Calculated properties

Q: What does PET-OMat-S (machine-learned potential) give for AsP2 (Pa-3) (remark: doubtful: it includes the strain energy of another functional's geometry)?
A: The relative energy E_rel (reference: P21/m structure) is -15.46 meV per atom.